{"formula": "V3Cu2", "sg": "I4/mmm", "case": "at 4 GPa", "xc": "r2SCAN", "cell volume per atom [Å³/atom]": 12.3}
{"formula": "RhAuSn2", "sg": "P-3m1", "xc": "AM05", "remark": "doubtful", "avg. Fermi velocity vF [10⁵ m/s]": 8.054}
{"formula": "Ru2Cu2Zn3Cd", "sg": "Fmmm", "case": "+2% biaxial strain in the (001) plane", "xc": "SevenNet-0 (machine-learned potential)", "cell volume per atom [Å³/atom]": 14.4}
{"formula": "CdHg3Te4", "sg": "R3m", "case": "at 1.5 GPa", "xc": "r2SCAN", "remark": "without LO-TO splitting", "top zone-centre optical mode [cm^-1]": 154}